{"formula": "amorphous GaZnO_x (Ga/Zn = 1/5)", "case": "O vacancy holding one H (charge 0; as H on metal; the missing O was bonded to 1 Ga and 2 Zn; nearest metals Ga at 1.6 Å, Zn at 1.9 Å, Zn at 1.9 Å, Zn at 2.9 Å and Ga at 3.2 Å)", "xc": "HSE06", "remark": "not checked against measurements; a learned potential made the glass; it may ionize in a larger cell", "energy relative to the mean of the two neighbouring charge states (positive if this form is never stable) [eV]": 0.86}
{"formula": "amorphous multicomponent oxide with In, Ga and Zn cations in a mole ratio of 5:1:6", "case": "O vacancy with one H 4.0 Å away (charge 0; as H on metal; the missing O was bonded to 4 Zn; the metals nearest to the vacant site are Zn at 1.7 Å, Zn at 1.9 Å, Zn at 2.0 Å, In at 2.5 Å and Zn at 3.2 Å)", "xc": "HSE06", "remark": "not checked against measurements; a learned potential made the glass; a separate and much higher structure than the next lower charge's; it may ionize in a larger cell", "energy relative to the mean of the two neighbouring charge states (positive if this form is never stable) [eV]": 2.24}
{"formula": "amorphous InZnO_x (In/Zn = 1/3)", "case": "O vacancy holding one H (charge 0; as H on metal; the missing O was bonded to 1 In and 3 Zn; nearest metals Zn at 1.6 Å, In at 2.1 Å, Zn at 2.1 Å, Zn at 2.1 Å and Zn at 3.1 Å)", "xc": "HSE06", "remark": "not checked against measurements; a learned potential made the glass; it may ionize in a larger cell", "energy relative to the mean of the two neighbouring charge states (positive if this form is never stable) [eV]": 0.83}